At the r²SCAN+SOC level, BiGa2AlSe6 (C2/c) shows a valence-band spin splitting Δ$_v$ of 0.00 meV, a linear-in-k valence-band spin-splitting parameter of 0.00 eV Å, a spin-splitting energy ΔE (CB) of 0.00 meV and a SOC-induced spin-splitting parameter α (conduction band) of 0.00 eV Å.
At the r²SCAN+SOC level, C$_{12}$H$_{12}$N$_2$Te$_2$ (P$\bar{1}$) shows a valence-band spin splitting Δ$_v$ of 0.00 meV, a linear-in-k valence-band spin-splitting parameter of 0.00 eV Å, a spin-splitting energy ΔE (CB) of 0.00 meV and a SOC-induced spin-splitting parameter α (conduction band) of 0.00 eV Å.
According to r²SCAN+SOC, Na$_2$ClF (P4/nmm) has a valence-band spin splitting Δ$_v$ of 0.00 meV, a linear-in-k valence-band spin-splitting parameter of 0.00 eV Å, a spin-splitting energy ΔE (CB) of 0.00 meV and a SOC-induced spin-splitting parameter α (conduction band) of 0.00 eV Å.
According to r²SCAN+SOC, NaCa$_2$ScBr$_8$ (P2/m) has a valence-band spin splitting Δ$_v$ of 0.00 meV, a linear-in-k valence-band spin-splitting parameter of 0.00 eV Å, a spin-splitting energy ΔE (CB) of 0.00 meV and a SOC-induced spin-splitting parameter α (conduction band) of 0.00 eV Å.
At the r²SCAN+SOC level, KHgI3·H2O (Pna21) shows a valence-band spin splitting Δ$_v$ of 4 meV, a linear-in-k valence-band spin-splitting parameter of 0.14 eV Å, a spin-splitting energy ΔE (CB) of 10 meV and a SOC-induced spin-splitting parameter α (conduction band) of 0.33 eV Å.
According to r²SCAN+SOC, B₂BaBe₂F₂MgO₆ (P3̄c1) has a valence-band spin splitting Δ$_v$ of 0.00 meV, a linear-in-k valence-band spin-splitting parameter of 0.00 eV Å, a spin-splitting energy ΔE (CB) of 0.00 meV and a SOC-induced spin-splitting parameter α (conduction band) of 0.00 eV Å.
At the r²SCAN+SOC level, Na$_2$ReH$_9$ (Pnma) shows a valence-band spin splitting Δ$_v$ of 0.00 meV, a linear-in-k valence-band spin-splitting parameter of 0.00 eV Å, a spin-splitting energy ΔE (CB) of 0.00 meV and a SOC-induced spin-splitting parameter α (conduction band) of 0.00 eV Å.
According to r²SCAN+SOC, Ba2La2Si4O13 (P-1) has a valence-band spin splitting Δ$_v$ of 0.00 meV, a linear-in-k valence-band spin-splitting parameter of 0.00 eV Å, a spin-splitting energy ΔE (CB) of 0.00 meV and a SOC-induced spin-splitting parameter α (conduction band) of 0.00 eV Å.
According to r²SCAN+SOC, NaTlMg$_2$F$_6$ (P4/mmm) has a valence-band spin splitting Δ$_v$ of 0.00 meV, a linear-in-k valence-band spin-splitting parameter of 0.00 eV Å, a spin-splitting energy ΔE (CB) of 0.00 meV and a SOC-induced spin-splitting parameter α (conduction band) of 0.00 eV Å.
According to r²SCAN+SOC, Tl$_2$CdSnS$_4$ (I$\bar{4}$2m) has a valence-band spin splitting Δ$_v$ of 0.00 meV, a spin-splitting energy ΔE (CB) of 0.00 meV and a SOC-induced spin-splitting parameter α (conduction band) of 0.07 eV Å.
At the r²SCAN+SOC level, C$_{17}$H$_{11}$N$_5$O$_2$ (P$\bar{1}$) shows a valence-band spin splitting Δ$_v$ of 0.00 meV, a linear-in-k valence-band spin-splitting parameter of 0.00 eV Å, a spin-splitting energy ΔE (CB) of 0.00 meV and a SOC-induced spin-splitting parameter α (conduction band) of 0.00 eV Å.
According to r²SCAN+SOC, LiGeSbO$_5$ (C2/c) has a valence-band spin splitting Δ$_v$ of 0.00 meV, a linear-in-k valence-band spin-splitting parameter of 0.00 eV Å, a spin-splitting energy ΔE (CB) of 0.00 meV and a SOC-induced spin-splitting parameter α (conduction band) of 0.00 eV Å.
According to r²SCAN+SOC, C$_{16}$H$_{18}$O$_2$ (C2/c) has a valence-band spin splitting Δ$_v$ of 0.00 meV, a linear-in-k valence-band spin-splitting parameter of 0.00 eV Å, a spin-splitting energy ΔE (CB) of 0.00 meV and a SOC-induced spin-splitting parameter α (conduction band) of 0.00 eV Å.
At the r²SCAN+SOC level, Hf$_7$ZrO$_{16}$ (I$\bar{4}$m2) shows a valence-band spin splitting Δ$_v$ of 0.00 meV and a spin-splitting energy ΔE (CB) of 0.00 meV.
According to r²SCAN+SOC, CsPbPO$_4$ (Pnma) has a valence-band spin splitting Δ$_v$ of 0.00 meV, a linear-in-k valence-band spin-splitting parameter of 0.00 eV Å, a spin-splitting energy ΔE (CB) of 0.00 meV and a SOC-induced spin-splitting parameter α (conduction band) of 0.00 eV Å.
According to r²SCAN+SOC, NaSn$_2$SbCl$_8$ (P2/m) has a valence-band spin splitting Δ$_v$ of 0.00 meV, a linear-in-k valence-band spin-splitting parameter of 0.00 eV Å, a spin-splitting energy ΔE (CB) of 0.00 meV and a SOC-induced spin-splitting parameter α (conduction band) of 0.00 eV Å.
At the r²SCAN+SOC level, BaNiC$_2$ (Amm2) shows a valence-band spin splitting Δ$_v$ of 120 meV and a spin-splitting energy ΔE (CB) of 36 meV.
According to r²SCAN+SOC, Ca$_3$AlN$_3$ (Cmcm) has a valence-band spin splitting Δ$_v$ of 0.00 meV, a linear-in-k valence-band spin-splitting parameter of 0.00 eV Å, a spin-splitting energy ΔE (CB) of 0.00 meV and a SOC-induced spin-splitting parameter α (conduction band) of 0.00 eV Å.
At the r²SCAN+SOC level, CH$_4$N$_8$O$_4$ (Pc) shows a valence-band spin splitting Δ$_v$ of 0.00 meV and a spin-splitting energy ΔE (CB) of 0.00 meV.
At the r²SCAN+SOC level, RbLiAc$_2$S$_4$ (Cmcm) shows a valence-band spin splitting Δ$_v$ of 0.00 meV, a linear-in-k valence-band spin-splitting parameter of 0.00 eV Å, a spin-splitting energy ΔE (CB) of 0.00 meV and a SOC-induced spin-splitting parameter α (conduction band) of 0.00 eV Å.
According to r²SCAN+SOC, SrPdTeO$_6$ (P312) has a valence-band spin splitting Δ$_v$ of 94 meV and a spin-splitting energy ΔE (CB) of 10 meV.
At the r²SCAN+SOC level, Rb$_2$TiCl$_5$F (I4mm) shows a valence-band spin splitting Δ$_v$ of 0.00 meV and a spin-splitting energy ΔE (CB) of 0.00 meV.
At the r²SCAN+SOC level, C$_{13}$H$_{16}$N$_2$S (P$\bar{1}$) shows a valence-band spin splitting Δ$_v$ of 0.00 meV, a linear-in-k valence-band spin-splitting parameter of 0.00 eV Å, a spin-splitting energy ΔE (CB) of 0.00 meV and a SOC-induced spin-splitting parameter α (conduction band) of 0.00 eV Å.
At the r²SCAN+SOC level, C$_2$H$_6$N$_3$O$_4$PS (Cc) shows a valence-band spin splitting Δ$_v$ of 1 meV and a spin-splitting energy ΔE (CB) of 0.00 meV.
According to r²SCAN+SOC, CaMg$_3$GeN$_4$ (Cm) has a valence-band spin splitting Δ$_v$ of 0.00 meV, a spin-splitting energy ΔE (CB) of 0.00 meV and a SOC-induced spin-splitting parameter α (conduction band) of 0.05 eV Å.
According to r²SCAN+SOC, glaserite-type Cs$_3$NaMo$_2$O$_8$ has a valence-band spin splitting Δ$_v$ of 0.00 meV, a linear-in-k valence-band spin-splitting parameter of 0.00 eV Å, a spin-splitting energy ΔE (CB) of 0.00 meV and a SOC-induced spin-splitting parameter α (conduction band) of 0.00 eV Å.
At the r²SCAN+SOC level, K2B4O7 (P-1) shows a valence-band spin splitting Δ$_v$ of 0.00 meV, a linear-in-k valence-band spin-splitting parameter of 0.00 eV Å, a spin-splitting energy ΔE (CB) of 0.00 meV and a SOC-induced spin-splitting parameter α (conduction band) of 0.00 eV Å.
According to r²SCAN+SOC, TaVO$_5$ (P2$_1$/c) has a valence-band spin splitting Δ$_v$ of 0.00 meV, a linear-in-k valence-band spin-splitting parameter of 0.00 eV Å, a spin-splitting energy ΔE (CB) of 0.00 meV and a SOC-induced spin-splitting parameter α (conduction band) of 0.00 eV Å.
According to r²SCAN+SOC, Na$_2$AgInBr$_6$ (R3) has a valence-band spin splitting Δ$_v$ of 23 meV and a spin-splitting energy ΔE (CB) of 0.00 meV.
According to r²SCAN+SOC, C$_6$H$_{18}$N$_{16}$O$_6$ (P$\bar{1}$) has a valence-band spin splitting Δ$_v$ of 0.00 meV, a linear-in-k valence-band spin-splitting parameter of 0.00 eV Å, a spin-splitting energy ΔE (CB) of 0.00 meV and a SOC-induced spin-splitting parameter α (conduction band) of 0.00 eV Å.
According to r²SCAN+SOC, PtSi$_{64}$ (P$\bar{4}$3m) has a valence-band spin splitting Δ$_v$ of 0.00 meV, a linear-in-k valence-band spin-splitting parameter of 0.07 eV Å and a spin-splitting energy ΔE (CB) of 0.00 meV.
According to r²SCAN+SOC, Y$_3$SBr$_7$ (P3m1) has a valence-band spin splitting Δ$_v$ of 6 meV, a linear-in-k valence-band spin-splitting parameter of 0.08 eV Å and a spin-splitting energy ΔE (CB) of 0.00 meV.